Computed values

Q: What does r2SCAN ΔSCF on HSE06 geometries give for an As atom (bonded to 2 Ga at 2.40 to 2.42 Å and 1 Al at 2.68 Å; 0.0 Å from the defect's centre; 0.7 Å into the GaAs from the interface) at an As dangling bond (backed by two Ga and one Al) (charge -1; 0.7 Å into the GaAs from the interface) in a stack of Al2O3/As-terminated GaAs(001) (remark: atoms' shifts narrowly missed their lab check; one small model of the interface)?
A: The ΔE_B(As 3d) relative to the same atom in the defect-free system is -1.08 eV.

Task: estimate the rev-vdW-DF2 result for the reaction Ti(C6H6)2* → Ti(cyclo[CCHCHCHCHCH])(C6H6)* + H* on Si-terminated C54-TiSi2(111) precovered with 8.8 Si per nm² (supercell area of 1.82 nm²) (remark: this method missed its lab check on clean surfaces' barriers; the search may have missed a lower arrangement of the layer).
Answer: activation energy from the adsorbed reactant 1.19 eV, transition-state level on the energy profile, with the gas-phase reactant as zero -0.82 eV and transition-state energy relative to that on the clean surface, both referenced to the gas phase -0.35 eV

Q: What does PBEsol ΔSCF on HSE06 geometries give for an O atom (bonded to 1 H at 1.00 Å, 1 Al at 1.84 Å and 1 Ga at 1.93 Å; bonded to the added H; 0.8 Å into the amorphous Al2O3 from the interface at the Ga face (0001) of GaN) at an O vacancy with added 2 H (charge +4; 1.7 Å into the amorphous Al2O3 from the interface at the Ga face (0001) of GaN) in a stack of Al2O3 on (0001)-oriented GaN (remark: atoms' shifts narrowly missed their lab check; one small model of the interface; the glass has partly ordered; includes a wider rearrangement of the stack; the passivant doesn't stay bonded at the defect)?
A: The ΔE_B(O 1s) relative to the same atom in the defect-free system is 2.98 eV, the initial-state term of ΔE_B(O 1s) relative to the same atom in the defect-free model is 2.76 eV and the final-state contribution to the O 1s core-level shift relative to the same atom without the defect is 0.22 eV.

Task: estimate the HSE06 on r2SCAN geometries result for an In atom (bonded to 6 O; 3.85 Å from the defect) at an O vacancy holding two H (charge 0; as two H on metals; the missing O was bonded to 2 In and 1 Ga; nearest metals Ga at 2.0 Å, In at 2.0 Å, In at 2.2 Å, Ga at 3.2 Å and Ga at 3.4 Å) in amorphous In-Ga-Zn oxide (In:Ga:Zn = 3:2:1) (remark: such values missed their lab check, which had only other elements; a learned potential made the glass).
Answer: ¹¹⁵In quadrupole coupling C_Q (eQV_zz/h) -124 MHz